First-principles data

Q: What does r2SCAN+rVV10 with HSE06 band edges give for Y(0001)/BeO(10−10)?
A: The electron injection barrier is 4.35 eV.

Task: estimate the r2SCAN with HSE06 band edges result for the ScNiSi/GaN(000-1) contact (remark: this method failed its lab check).
Answer: electron injection barrier 0.74 eV and hole injection barrier 2.41 eV